Simulation summary

* monoclinic strontium lanthanum yttrium fluoride SrLaYF₈ [#5]: GGA-PBEsol volume per atom 14.0 Å³ per atom
* triclinic ordered LiIn₀.₅Al₀.₅Se₁.₅S₀.₅ [#1]: vdW-DF2 alloy formation enthalpy from the I4̄ parent compounds Li₂InAlSe₄ and Li₂InAlS₄ 2.651 meV/atom
* WMoSiGe3 [Cm], +0.5% uniaxial strain along [100]: BEEF-vdW density of states N(E) averaged over approximately E_F ± 0.2 eV 0.195 states/eV per atom
* Fr2AsOCl4F [I4mm], -2.4% uniaxial strain along [001]: HSEsol volume per atom 28.1 Å³ per atom
* monoclinic PoTeSe₄ [#10], [100]–[010] shear strain: +5.4%: r2SCAN+D4 E_strained − E_unstrained 7.529 meV/atom, shearing stress (τ) 1.550 GPa
* orthorhombic ordered Zn₀.₂₅Cd₀.₅Hg₀.₂₅Se [#25]: rMS-RPBEl volume per atom 28.1 Å³ per atom
* orthorhombic Ga₆AlAsSb₆ [#44]: r2SCAN+SOC hole effective mass m_h* harmonically averaged over directions 0.062 m0
* tetragonal Sc-Au-Cu-Ag compound Sc₂Au₂CuAg [#139]: PET-MAD-S 1.6 (machine-learned potential) volume per atom 17.7 Å³ per atom
* Hf2V3Co [R-3m], +1% uniaxial strain along [11-20]: r²SCAN lattice parameter a 5.100 angstrom, unit-cell edge length c 12.30 angstrom, D_calc 10.16 g/cc, ⟨d_NN⟩ 2.665 angstrom, shortest bond length from V to its first coordination sphere 2.523 angstrom, longest V–neighbour distance in the first coordination sphere 2.573 angstrom
* Si2SnGe [Cc], -2% uniaxial strain along [001]: HSE theoretical minimum direct band gap 0.881 eV, E_strained − E_unstrained 3.991 meV/atom, applied uniaxial stress (σ > 0 for tension) -2.666 GPa
* hexagonal strontium indium phosphide SrIn₂P₂ [#194]: GGA-PBEsol enthalpy of formation -0.62 eV per atom
* tetragonal potassium magnesium antimonide KMg₄Sb₃ [#123]: PBEsol+D3(BJ) volume per atom 27.7 Å³ per atom